Computed values

When a Zn atom (bonded to 3 O at 1.97 to 2.07 Å and 1 N at 2.00 Å; bonded to the added N; 3.1 Å into the amorphous InGaZn4O7 from the interface) at an O vacancy with added N (charge +4; spin moment 1 μB; 1.7 Å into the amorphous InGaZn4O7 from the interface) in a stack of amorphous InGaZn₄O₇ capped with amorphous Al₂O₃ is calculated with PBEsol ΔSCF on HSE06 geometries (remark: atoms' shifts narrowly missed their lab check; one small model of the interface; includes a wider rearrangement of the stack; atoms move off their sites), the ΔE_init(Zn 2p) relative to the mean binding energy inside defect-free a-InGaZn₄O₇ is 1.17 eV and the screening contribution to the Zn 2p binding-energy shift with respect to the average inside the a-InGaZn₄O₇ without the defect is -0.06 eV.